Simulation summary

Task: estimate the DFT (LDA) result for Ba$_{3}$Se$_{2}$Te (#164).
Answer: C$_{13}$ 31.19 GPa, C$_{33}$ 59.56 GPa, C$_{44}$ 33.65 GPa, polycrystalline Poisson's ratio ν (Hill average) 0.265, longitudinal wave velocity of the polycrystalline aggregate 3.650 km s⁻¹ and transverse elastic wave velocity in the polycrystal 2.064 km s⁻¹

Task: estimate the DFT-r2SCAN result for MgZnSSe (#25).
Answer: longest Zn–neighbour distance in the first coordination sphere 2.452 Å